Computed values

## m-hafnia, substitutional C impurity at the O site, charge +3, spin 1/2, on the O site with 3 Hf at a mean 2.08 Å, about C1 symmetry, nucleus: Hf with 6 O at 2.06 to 2.19 Å and 1 C at 2.31 Å, 2.31 Å from the atom with the most spin
HSE results
remark: the isotropic part lacks core polarization
smallest-magnitude principal value of the ¹⁷⁷Hf hyperfine tensor: 4.34 MHz
¹⁷⁷Hf principal hyperfine coupling constant (middle by magnitude): 9.69 MHz
¹⁷⁷Hf HFC principal value A_ii (greatest in magnitude): 40.3 MHz